Simulation summary

N8Nb5V2 (Cmcm, orthorhombic) was studied in r2SCAN meta-GGA, where its theoretical density equals 7.13 g/cm^3, its cohesive energy per atom equals 6.56 eV atom⁻¹ and its density of states at the Fermi energy equals 0.232 per eV per atom. Within r2SCAN meta-GGA, PdSO4 (C2/c) is found to have a theoretical density of 3.95 g/cm^3, a ΔE vs. competing phases of 9 meV per atom and a cohesive energy per atom of 4.10 eV atom⁻¹.